r2SCAN+rVV10 run on pristine TiN(100), surface Ti atom (bonded to 5 N, and to F of the adsorbate; 0.1 Å above the adsorbate-free surface's top heavy atom; one of 2 alike) beside reacted octafluorocyclobutane (split into C4F6 (on Ti) and 2 × F (on Ti)), surface coverage 0.86 nm⁻² (remark: other products may be lower) finished: minimum Ti–N bond length = 2.12 Å, largest bonded Ti–N distance = 2.23 Å, Ti–F(ads) bond length = 1.83 Å